At the DD-PBE0 on HSE06 geometries level, a Te dopant on an O site (Te_{O}) in baddeleyite-type hafnium oxide (charge +1, spin 1/2, on the O site with 3 Hf at a mean 2.08 Å, about C1 symmetry, nucleus: O with 3 Hf at 2.05 to 2.16 Å, 3.18 Å from the atom with the most spin) (remark: this charge is never the stable one) shows a ¹⁷O isotropic hyperfine coupling constant of -9.03 MHz, an A_dip(¹⁷O) (A∥ = A_iso + 2A_dip) of -3.42 MHz, a ¹⁷O quadrupole coupling constant of -0.93 MHz and an integrated spin magnetization in the atom's Voronoi volume of 0.033 electrons.
According to PBEsol ΔSCF on r2SCAN+rVV10 geometries, a C atom (in C12H21O5Ti; bonded to 3 H and C; C-C 1.49 Å) of the adsorbed product of the step O-Ti(C5Me5)(OMe)2* + O3 → O-Ti(OMe)2(C5Me5O3)* (earlier: Ti(C5Me5)(OMe)3 binds at O-H and loses OMe as MeOH) on α-cristobalite SiO2(101) with 4.9 single silanols per nm² (coverage 0.61 per nm²) (remark: not checked against measurements; the product may have lower forms) has a core-level C 1s binding-energy shift (relative to C bonded to 3 H and C in gaseous Ti(C5Me5)(OMe)3) of 0.69 eV.